Crystal & Symmetry & Method & Result \\
\hline
CsNa$_{2}$PSe$_{4}$ & I$\bar{4}$2m, no. 121 & r2SCAN+rVV10 & computed direct gap E$_{g}$^dir 2.07 eV \\
O$_{7}$SrTl$_{2}$V$_{2}$ & R32, no. 155 & HSE06 & computed direct gap E$_{g}$^dir 3.54 eV; computed band gap with SOC 3.37 eV; computed smallest same-k valence-to-conduction gap with SOC 3.44 eV \\
Ti2ON2 & P1 & HSE06 & computed direct gap E$_{g}$^dir 2.10 eV; computed band gap with SOC 2.10 eV \\
LaGaF6 & R-3m & HSE06 & computed direct gap E$_{g}$^dir 8.71 eV; computed band gap with SOC 8.60 eV \\